Formula; System; Functional; Nearest-neighbour N_ads–Rh_surf distance [Å]
N adatom on acetylacetonate-covered Rh(111) (1.9 ligands nm⁻²); 1.57 nm² cell, acac: acetylacetonate; rev-vdW-DF2; 1.90